Calculated properties

wolframite-type ScTaO₄
functional: PBEsol
ΔEf: -3.29 eV per atom

RuFeCTe in No. 31
functional: PBE+D3(BJ)
ΔEf: 0.25 eV per atom